[HSE06 hybrid DFT] Ca₂Pd₆Sb (C2/m), Pd-site Li (Li_{Pd}) (10-fold site), substituted fraction x = 1/24 (remark: doubtful: it includes the strain energy of another functional's geometry): substitution energy E_sub = 0.07 eV
[PET-MAD-S 1.6 (machine-learned potential)] stannite Ag₂ZnSnTe₄, Zn-site Cd (Cd_{Zn}), substituted fraction x = 1/4: substitution energy E_sub = 0.01 eV
[HSE06 hybrid DFT] CaCu₂Zn₂ (I4/mmm), Zn-site Ag (Ag_{Zn}), substituted fraction x = 1/10: substitution energy E_sub = 0.21 eV
[r2SCAN+D3(BJ)-ATM] Nb4Rh5As5 (I-4), S substituting for As (8-fold site), 1 in 15: substitution energy E_sub = 0.47 eV
[HSE06 hybrid DFT] scheelite-type BaMoO4 (I41/a), Ag substituting for Mo, 1 in 4: substitution energy E_sub = 14.65 eV
[DFT (PBEsol)] cubic perovskite BaZrO₃, Ba-site Na (Na_{Ba}), substituted fraction x = 1/8: substitution energy E_sub = 4.83 eV
[r2SCAN meta-GGA] Ta₂RuPt (I4/mmm), Ru-site Mo (Mo_{Ru}), substituted fraction x = 1/8: substitution energy E_sub = 1.16 eV
[HSE06 hybrid DFT] chalcopyrite CdSnP₂ (I4̄2d), Sn-site Ni (Ni_{Sn}), substituted fraction x = 1/8: substitution energy E_sub = 2.18 eV
[SCAN+rVV10] Cd₂GeAs₄ (Pnma), Cd-site Ta (Ta_{Cd}), substituted fraction x = 1/8 (remark: doubtful: it includes the strain energy of another functional's geometry): substitution energy E_sub = 1.61 eV
[r2SCAN meta-GGA] La4Ni3O8 (I4/mmm), Ge substituting for Ni (site 1 of 2), 1 in 6 (remark: doubtful: the cells may be in different spin or electronic states, so their differences needn't come from the stated change): substitution energy E_sub = -0.31 eV
[optPBE-vdW] HgZn₂O₃ (Fdd2), Zn-site In (In_{Zn}) (site 1 of 3), substituted fraction x = 1/8 (remark: doubtful: it includes the strain energy of another functional's geometry): substitution energy E_sub = -0.25 eV
[vdW-DF-C09] PtPd₆Ag (Fm3̄m), Pd-site Cd (Cd_{Pd}), substituted fraction x = 1/24 (remark: doubtful: it includes the strain energy of another functional's geometry): substitution energy E_sub = -1.15 eV